How well do first-principles methods describe Sr3NiTa2O9 (P-3m1)?

### Static dielectric constant
| source | value | notes |
|---|---|---|
| measured | 23 | perovskite, ceramic, at 7 GHz |
| r2SCAN+U and HSE06 | 36.9 | calculated |